Task: estimate the optB88-vdW//rev-vdW-DF2 result for N(CH3)2 adsorbed on Mo(110) (cell cross-section 1.12 nm^2) (remark: a forced packing, past saturation).
Answer: ΔE_f per adsorbate at θ = 6.2 nm⁻² (ref. CH4(g), NH3(g), H2(g)) 1.34 eV